r2SCAN+U run on F9 Mn2 Na9 O3 Zn1 (space group #160) finished: E_f = -2.67 eV atom⁻¹
r²SCAN run on Ca1 O1 Zr1 (space group #156) finished: E_f = -2.12 eV atom⁻¹
r²SCAN run on Cu2 Ge1 Mo1 O6 (space group #46) finished: E_f = -1.49 eV atom⁻¹
r²SCAN run on Co2 Mn1 Pt1 (space group #225) finished: E_f = -0.16 eV atom⁻¹
r2SCAN+rVV10 run on AgGaSnO2 (space group P-3m1) finished: E_f = -1.17 eV atom⁻¹
r²SCAN run on Ba1 Cu1 N1 (space group #15), no spin finished: E_f = -0.49 eV atom⁻¹
r²SCAN run on Ca2SiO4 (space group C2/c) finished: E_f = -3.28 eV atom⁻¹ [experimental value: Ca2SiO4 (β, P21/c): formation enthalpy = -538 kcal/mol (single crystal, 298 K)]
r²SCAN run on RbKAgO(NO3) (space group Pca21), no spin finished: E_f = -0.93 eV atom⁻¹
r2SCAN+rVV10 run on Zn5CN2 (space group P21) finished: E_f = -0.04 eV atom⁻¹
r2SCAN+U run on O6 Sn2 V1 Zn1 (space group #146) finished: E_f = -1.90 eV atom⁻¹
r2SCAN+rVV10 run on Ag1 Lu1 Sr1 Te3 (space group #11) finished: E_f = -1.37 eV atom⁻¹
r²SCAN run on Nb3V2Ge (space group C2/c) finished: E_f = -0.26 eV atom⁻¹